Formula & Space group & System & Functional & Remark & Result \\
\hline
Co4CuSe8 & F-43m & (001) surface, 4.9 Å film & PBEsol+DMFT & - & largest persistent d-electron local moment in the paramagnet 0.322 μ_B; largest instantaneous d-shell magnetic moment 1.494 μ_B; quasiparticle mass renormalization 1.394 \\
Br$_{2}$HK & I4/mcm, #140 & selenium on the bromine site (Se$_{Br}$), sublattice concentration 1/16 & WC & - & calculated largest eigenvalue gap in the neighborhood of the Fermi level 3.944 eV; calculated energy gap between occupied and unoccupied states 0.000 eV \\
Ag$_{2}$CrGaO$_{4}$ & C2/m, #12 & neutral silver-site vacancy (V$_{Ag}$), simulation box of 32 atoms & DFT-r2SCAN & doubtful & net spin magnetic moment per cell 0.338 μ_B; largest on-site spin moment 2.495 μ_B \\
Fe2Co5PtNi4 & P-1 & - & DFT-r2SCAN & - & average distance from Co to its 12 nearest neighbors 2.524 angstrom \\